## 6R-TaSe2, Zr incorporated on the Ta sublattice (site 1 of 2), 1-in-8 replacement
rVV10 results
remark: doubtful: the cell isn't fully relaxed
mean density of states in a window of roughly ±0.4 eV centred on E_F: 0.553 states/eV per atom